Calculated properties

According to transition-state theory on optB88-vdW//r²SCAN+rVV10, the reaction O-[C3H9Si]* + MoOF4 → O-MoOF3* + [C3H9Si]F at a full inhibitor layer of (dimethylamino)trimethylsilane (bound by SiMe3(NMe2) + H* → SiC3H9* + C2H7N; 2.8 per nm²), less one molecule per cell, on amorphous SiO$_{2}$ with 4.1 OH/nm² (A = 1.45 nm², P = 10 Pa) (remark: not checked against measurements; one patch of a glass that a learned potential made; the slab has a lower form; with estimated vibrations) has a log10 of the net rate per site in s⁻¹, ignoring competing reactions (250 °C) of -8.2, a log10 of the net rate per site in s⁻¹, ignoring competing reactions (400 °C) of -6.4 and a log10 of the net rate per site in s⁻¹, ignoring competing reactions (550 °C) of -5.2.
At the transition-state theory on optB88-vdW//r²SCAN+rVV10 level, the reaction Mo(CO)6 → Mo(CO)5* + CO* at a full inhibitor layer of trimethylamine (bound by NMe3 → C3H8N* + ½ H2; 3.4 per nm²) on bare W(110) surface (A = 1.48 nm², P = 10 Pa) (remark: not checked against measurements; from a constrained structure, not a true saddle; other bonds change too; the inhibitors move aside, over an unknown barrier; the top may be a constrained point on the way into the layer; with estimated vibrations) shows a log10 of the net rate per site in s⁻¹, ignoring competing reactions (150 °C) of -7.0, a log10 of the net rate per site in s⁻¹, ignoring competing reactions (250 °C) of -6.1 and a log10 of the net rate per site in s⁻¹, ignoring competing reactions (350 °C) of -5.4.